DFT results

Al1 Co2 Ta1 (P4/mmm, No. 123), fixed Ti2TaAl cell by PBEsol+SOC → magnetic moment per atom 0.51 μ_B/atom [experiment: unstrained Al1 Co2 Ta1 (phase not stated): saturation moment per atom = 0.375 μB (at 4.2 or 5 K)]
Se8 Sn1 V1 W2 (P3m1, No. 156) by r²SCAN+rVV10 → magnetic moment per atom 0.10 μ_B/atom